Calculated properties

Formula & System & Functional & Remark & Result \\
\hline
Ge-doped Pca21 ZrO$_{2}$, 6.25% of cation sites, with (010)-layered dopants occupying adjacent cation planes in sequence & Zr$_{30}$Ge$_{2}$O$_{64}$ cell at zero stress, coherent polarization reversal in which polar layers become spacers and vice versa & r²SCAN & the same calculation in r2SCAN+rVV10 missed its lab check; real films switch at far lower fields & forward-switching intrinsic E$_{c}$, from the steepest gradient of the energy–polarization path 7.4 MV/cm; intrinsic coercive field for backward switching, from the steepest slope of the energy path 7.4 MV/cm \\
Si substituting for Al at the coincidence interface of Al-terminated θ-CuAl2(001) with O-terminated α-quartz SiO2(0001) & substituting for Al 1.6 Å from the interface plane, one solute atom per 1.08 nm², matched at 3:5 surface cells, rotated by 15°, SiO2 strained by 3.5% and -0.4% & r²SCAN & not checked against measurements; an idealized interface, with no sites tried inside the SiO2; the partner has distorted & impurity segregation energy with respect to a substitutional lattice site in bulk CuAl$_{2}$ (negative if bound) -0.33 eV \\
amorphous In-Zn oxide (In:Zn = 1:3) & O atom (bonded to 2 In and 2 Zn; 2.82 Å from the defect) at an O vacancy holding one H (charge -1; as H on metal; the missing O was bonded to 3 In and 1 Zn; nearest metals In at 1.7 Å, Zn at 2.0 Å, Zn at 2.2 Å, Zn at 2.7 Å and Zn at 3.0 Å) & LAK on r2SCAN geometries & such values missed their lab check; a learned potential made the glass; it may ionize in a larger cell; metals trap two of the electrons, and in HSE06 such forms are almost never as stable as charge +1 & ¹⁷O quadrupolar coupling constant C_Q 1.70 MHz \\
InGaZnO$_{4}$ (amorphous) & Ga atom (bonded to 4 O; 3.92 Å from the defect) at an O vacancy holding one H (charge -1; as H on metal; the missing O was bonded to 1 In and 2 Zn; nearest metals Zn at 1.9 Å, In at 2.2 Å, Zn at 2.4 Å, Ga at 3.0 Å and Zn at 3.5 Å) & r²SCAN & such values missed their lab check; a learned potential made the glass; metals trap two of the electrons, and in HSE06 such forms are almost never as stable as charge +1 & C_Q(⁷¹Ga) 15.8 MHz; quadrupolar asymmetry 0.61 \\